formula & symmetry & system & functional & remark & result \\
\hline
disilicon dinitride oxide & Cmc2$_1$ & bismuth on the silicon site, charge-state-specific ground-state geometry & DFT-r2SCAN & a doubtful state; not checked against measurements & acceptor level (0/1−) above E$_v$ 1.87 eV; pressure derivative of the (0/-1) level position above the valence-band maximum 34 meV/GPa; linear pressure coefficient of E$_{CBM}$ − ε(0/-1) 33 meV/GPa \\
HZO & Pc & lanthanum on the hafnium site, total spin moment of 2 μB in the +1 charge state and 1 μB in the 0 charge state & HISS & the same atoms are lower as another defect; the host itself traps this carrier about as well; this method missed its lab check & donor level (1+/0) above E$_v$ 1.07 eV; donor level (1+/0) below E$_c$ 5.43 eV \\
zircon-type ZrSiO$_4$ & - & interstitial titanium atom & r2SCAN with HSE06 band edges & a lower state may be missing; less sure for a partly filled d or f shell; the host's gap may be too narrow & double donor level (2+/1+) above E$_v$ 4.45 eV; double donor level (2+/1+) below E$_c$ 2.00 eV; donor level (1+/0) above E$_v$ 5.36 eV; donor level (1+/0) below E$_c$ 1.09 eV \\
diamond cubic Si & Fd-3m & Te on Si's site next to interstitial O, net spin 0 μB at charge +2 and 1 μB at charge +1 & DD-r2SCAN & - & double donor level (2+/1+) above E$_v$ 0.71 eV; double donor level (2+/1+) below E$_c$ 0.44 eV \\
monoclinic hafnium dioxide & P2$_1$/c & complex of nitrogen on the oxygen site and nitrogen on the oxygen site, at O sites with 3 Hf neighbors (average 2.08 Å) and 3 Hf neighbors (average 2.08 Å), spin moment 1 μB in the +1 charge state and 0 μB in the 0 charge state & HISS & it has rearranged away from the named sites; one charge is never the lowest (negative U); this method missed its lab check & donor level (1+/0) above E$_v$ 3.63 eV; donor level (1+/0) below E$_c$ 2.94 eV \\
InAl$_3$P$_4$ & P-43m & cobalt on the aluminum site, atomically ordered alloy & DFT-HSE06 & less sure for a partly filled d or f shell; the host's gap may be too narrow; this method missed its lab check & donor level (1+/0) above E$_v$ 0.12 eV; donor level (1+/0) below E$_c$ 2.28 eV; acceptor level (0/1−) above E$_v$ 0.38 eV; acceptor level (0/1−) below E$_c$ 2.03 eV \\
O interstitial in an amorphous Ga-Zn mixed oxide (Ga:Zn = 1:5 by moles of metal) & - & at a site where it relaxes in charge state 0 to a peroxide ion, with O–Zn bonds of 2.02, 2.03 and 2.10 Å on one O and 1.96 and 2.16 Å on the other & DFT-HSE06 & a learned potential made the glass; not checked against measurements, and a related check on crystals missed; one site in one model; a lower form exists; includes a lasting rearrangement of the glass & transition level (0/2−) above E$_v$ 1.41 eV \\
gallium(III) nitride & - & complex of a vacancy on the nitrogen sublattice and tin on the gallium site, charge-state-specific ground-state geometry & DD-r2SCAN & not checked against measurements & double donor level (2+/1+) above E$_v$ 2.71 eV; pressure derivative of the (+2/+1) level position above the valence-band maximum -12 meV/GPa; linear pressure coefficient of E$_{CBM}$ − ε(+2/+1) 50 meV/GPa \\
θ-aluminium oxide & - & complex of an interstitial hydrogen atom and nitrogen on the oxygen site, charge-state-specific ground-state geometry & DD-r2SCAN & the pair may not be bound; its two charges lie on unlike sites or axes; not checked against measurements & transition level (2+/0) above E$_v$ 1.75 eV; pressure derivative of the (+2/0) level position above the valence-band maximum -9 meV/GPa; linear pressure coefficient of E$_{CBM}$ − ε(+2/0) 54 meV/GPa \\
single-atom Ni adsorbate on the Se face of unsupported Janus 2H MoSSe monolayer & - & - & rev-vdW-DF2 & such values missed their lab check & donor level (1+/0) above E$_v$ -0.25 eV; donor level (1+/0) below E$_c$ 1.87 eV; charge-state transition energy E(+1/0) on the absolute vacuum scale -6.12 eV \\
hafnium orthosilicate & I4$_1$/amd & complex of a vacancy on the hafnium sublattice and phosphorus on the silicon site, charge-state-specific ground-state geometry & DD-r2SCAN & its two charges lie on unlike sites or axes; not checked against measurements & transition level (1−/3−) above E$_v$ 2.54 eV; pressure derivative of the (-1/-3) level position above the valence-band maximum 14 meV/GPa; linear pressure coefficient of E$_{CBM}$ − ε(-1/-3) 10 meV/GPa \\
ScAl$_7$N$_8$ & Cm & bismuth on the aluminum site, ordered alloy, Wyckoff position 2a, coordinated by 4 N at an average distance of 1.91 Å & DFT-HSE06 & spin-orbit coupling matters here, and is left out; a charge may not be stable; the host's gap may be too narrow & acceptor level (0/1−) above E$_v$ 4.28 eV; acceptor level (0/1−) below E$_c$ 1.07 eV; double acceptor level (1−/2−) above E$_v$ 4.45 eV; double acceptor level (1−/2−) below E$_c$ 0.90 eV \\
B1 lead(II) selenide & - & interstitial tungsten atom & DD-RSH-CAM & a lower state may be missing; spin-orbit coupling matters here, and is left out; less sure for a partly filled d or f shell; this method missed its lab check & transition level (4+/3+) above E$_v$ 0.36 eV; transition level (4+/3+) below E$_c$ 0.18 eV \\
alpha-Ga2O3 & R-3c & interstitial Pd & G0W0 from r2SCAN + r2SCAN relaxation energies & a lower state may be missing; less sure for a partly filled d or f shell; a charge may not be stable; the host's gap may be too narrow; not converged with the cell's size; not checked against measurements & donor level (1+/0) above E$_v$ 3.79 eV \\
rhombohedral BaTiO3 & R3m & K on Ti's site & DD-RSH-CAM & - & transition level (1−/3−) above E$_v$ 2.02 eV; transition level (1−/3−) below E$_c$ 3.17 eV \\
GaAlSb$_2$ & P-4m2 & zinc on the aluminum site, atomically ordered alloy & r2SCAN+rVV10 with HSE06 band edges + a hydrogenic model with r2SCAN's band mass & spin-orbit coupling matters here, and is left out; this method missed its lab check & acceptor level (0/1−) above E$_v$ 0.02 eV; acceptor level (0/1−) below E$_c$ 1.07 eV \\
Zn2SnO4 & P4122 & Pd on Zn's site, on the 4a site with 6 O neighbours at a mean 2.13 Å & DFT-HSE06 & less sure for a partly filled d or f shell; the host's gap may be too narrow & double donor level (2+/1+) above E$_v$ 1.67 eV; double donor level (2+/1+) below E$_c$ 1.64 eV; donor level (1+/0) above E$_v$ 2.59 eV; donor level (1+/0) below E$_c$ 0.72 eV \\
GaAl7N8 & Cm & Pt on Ga's site, an ordered alloy & G0W0 from r2SCAN + r2SCAN relaxation energies & spin-orbit coupling matters here, and is left out; less sure for a partly filled d or f shell; a charge may not be stable; an unsure finite-size correction; the host's gap may be too narrow; not converged with the cell's size; not checked against measurements & triple donor level (3+/2+) above E$_v$ 0.07 eV \\
zinc-blende GaP & F-43m & interstitial Ga, net spin 1 μB at charge 0 and 0 μB at charge -1 & DFT-HSE06 & one charge is never the lowest (negative U) & acceptor level (0/1−) above E$_v$ 1.64 eV; acceptor level (0/1−) below E$_c$ 0.62 eV \\
4H-silicon carbide & P6$_3$mc & complex of an interstitial nitrogen atom and a silicon antisite on the carbon site, charge-state-specific ground-state geometry & DFT-HSE06 & the pair may not be bound; its two charges lie on unlike sites or axes; not checked against measurements & transition level (1+/1−) above E$_v$ 2.32 eV; pressure derivative of the (+1/-1) level position above the valence-band maximum 25 meV/GPa; linear pressure coefficient of E$_{CBM}$ − ε(+1/-1) -22 meV/GPa \\
alpha-tellurium dioxide & P4$_1$2$_1$2 & interstitial zinc atom & DD-RSH-CAM & a lower state may be missing; the host's gap may be too wide; this method missed its lab check & transition level (0/2−) above E$_v$ 3.43 eV; transition level (0/2−) below E$_c$ 1.54 eV \\
Mg on S's site in free-standing monolayer 2H-MoS2 & - & - & dielectric-dependent range-separated hybrid r2SCAN & such values missed their lab check & double donor level (2+/1+) above E$_v$ -0.08 eV; double donor level (2+/1+) below E$_c$ 2.83 eV; charge-state transition energy E(+2/+1) on the absolute vacuum scale -6.74 eV; donor level (1+/0) above E$_v$ 0.94 eV; donor level (1+/0) below E$_c$ 1.81 eV; charge-state transition energy E(+1/0) on the absolute vacuum scale -5.72 eV \\
diamond (carbon) & - & substitutional zinc impurity, total spin moment of 1 μB in the -1 charge state and 0 μB in the -2 charge state & HISS & this method missed its lab check & double acceptor level (1−/2−) above E$_v$ 3.32 eV; double acceptor level (1−/2−) below E$_c$ 2.70 eV \\
c-boron arsenide & - & titanium on the boron site, net magnetization 0 μB (q = +1), 1 μB (q = 0), metastable geometry for q = +1 & DD-r2SCAN & - & donor level (1+/0) above E$_v$ 0.36 eV; donor level (1+/0) below E$_c$ 1.52 eV \\
bixbyite indium sesquioxide & - & complex of a vacancy on the oxygen sublattice and nitrogen on the oxygen site, net magnetization 0 μB (q = +3), 1 μB (q = +2), metastable geometry for q = +2 & HISS & one charge is never the lowest (negative U); the pair isn't bound at some charges; this method missed its lab check & triple donor level (3+/2+) above E$_v$ 3.09 eV; triple donor level (3+/2+) below E$_c$ 0.45 eV \\
β-silicon nitride & - & complex of a vacancy on the nitrogen sublattice and germanium on the silicon site, charge-state-specific ground-state geometry & DFT-r2SCAN & its two charges lie on unlike sites or axes; not checked against measurements & acceptor level (0/1−) above E$_v$ 2.41 eV; pressure derivative of the (0/-1) level position above the valence-band maximum -2 meV/GPa; linear pressure coefficient of E$_{CBM}$ − ε(0/-1) 17 meV/GPa \\
wurtzite beryllia & - & cerium on the beryllium site & DFT-HSE06 & less sure for a partly filled d or f shell; the host's gap may be too narrow; not checked against measurements & double acceptor level (1−/2−) above E$_v$ 8.47 eV; double acceptor level (1−/2−) below E$_c$ 1.10 eV; triple acceptor level (2−/3−) above E$_v$ 8.83 eV; triple acceptor level (2−/3−) below E$_c$ 0.74 eV \\
cubic scandium(III) oxide & Ia-3 & ruthenium on the scandium site, 8a site, CN = 6 (O), d$_{avg}$ = 2.12 Å & DD-RSH-CAM & less sure for a partly filled d or f shell; a charge may not be stable; the host's gap may be too wide & double acceptor level (1−/2−) above E$_v$ 6.55 eV; double acceptor level (1−/2−) below E$_c$ 0.73 eV; triple acceptor level (2−/3−) above E$_v$ 6.60 eV; triple acceptor level (2−/3−) below E$_c$ 0.68 eV; transition level (3−/4−) above E$_v$ 6.74 eV; transition level (3−/4−) below E$_c$ 0.54 eV \\
interstitial O in amorphous InGaZnO4 of low density (4.75 g/cm³) & - & at a site where it rests at charge 0 as a peroxide ion, with O bonded to In at 2.17 Å, In at 2.25 Å, and O bonded to Zn at 2.09 Å, In at 2.16 Å & DFT-HSE06 & a learned potential made the glass; not checked against measurements, and a related check on crystals missed; a single hole may be bound too weakly; one site in one model; includes a lasting rearrangement of the glass & double acceptor level (1−/2−) above E$_v$ 1.12 eV \\
m-zirconium oxide & - & gold on the zirconium site, net magnetization 1 μB (q = +2), 0 μB (q = +1), metastable geometry for q = +1 & HISS & the host itself traps this carrier about as well; this method missed its lab check & double donor level (2+/1+) above E$_v$ 0.87 eV; double donor level (2+/1+) below E$_c$ 5.27 eV \\
Pt on P's site in free-standing monolayer phosphorene & - & - & rev-vdW-DF2 & the same atoms are lower as another defect; its spin or shape changed in this method; such values missed their lab check & donor level (1+/0) above E$_v$ -0.02 eV; donor level (1+/0) below E$_c$ 0.80 eV; charge-state transition energy E(+1/0) on the absolute vacuum scale -5.18 eV \\
zinc(II) oxide & - & chromium on the zinc site, total spin moment of 2 μB in the +2 charge state and 3 μB in the +1 charge state & HISS & this method missed its lab check & double donor level (2+/1+) above E$_v$ 1.56 eV; double donor level (2+/1+) below E$_c$ 1.90 eV \\